Simulation summary

TiTa2NbC4 (space group P4mm), Mo substituting for Ta (site 1 of 2), 1 in 8 by r2SCAN => density of states within about 0.4 eV of the Fermi energy 0.311 states/eV per atom
cubic AcOH (space group #216), (110) surface plane, film 8.3 angstroms in thickness by SCAN => electron affinity 0.68 eV
trigonal InSnSb (space group #156), gallium-for-tin substitution ($\mathrm{Ga_{Sn}}$), x_Ga = 25% by PBEsol => density of states within about 0.4 eV of the Fermi energy 0.405 states/eV per atom
SrPd (space group P21/m) by r2SCAN => density of states within about 0.4 eV of the Fermi energy 0.327 states/eV per atom
orthorhombic Zr$_{4}$TaNb$_{3}$N$_{8}$ (space group #38), neutral niobium vacancy defect ($\mathrm{Vac_{Nb}}$) (site 1 of 3), relative to the pure elements, supercell of 32 atoms by r2SCAN => E$_{f}$ 1.91 eV
Sc2V2O7 (space group C2/m), (010) surface, 4.4 Å film by HISS => E$_{vac}$ − E$_{VBM}$ 5.23 eV
tetragonal Sc$_{4}$Zr (space group #87) by N12 => density of states within about 0.2 eV of the Fermi energy 1.584 states/eV per atom
rhombohedral SrNbO$_{3}$ (space group #167), neutral strontium vacancy defect ($\mathrm{Vac_{Sr}}$), relative to the pure elements, supercell of 40 atoms by optB88-vdW (remark: doubtful: it includes the strain energy of another functional's geometry) => E$_{f}$ 2.32 eV